half-Heusler MgAuSn (space group F-43m), +2.4% uniaxial strain along [110], other dimensions held; DFT-PBEsol; density of states within about 0.2 eV of the Fermi energy: 0.349 states/eV per atom; ⟨v_F⟩: 9.688 10⁵ m/s; E(ε) − E(0): 4.932 meV atom⁻¹; uniaxial normal stress (compression negative): 2.866 GPa
trigonal Se; HSE06@PBE; theoretical band gap: 1.0 eV; vs observed: band gap = 1.84 eV (gray, helical chains)
PdTaSi₄ (space group #22), at a pressure of 20 GPa; DFT-PBEsol; cell volume per atom: 13 Å³ per atom
Si2GeO6 (space group C2), +1.5% uniaxial strain along [100]; GLLB-SC (remark: doubtful); hole effective mass m_h* harmonically averaged over directions: 3.731 m_0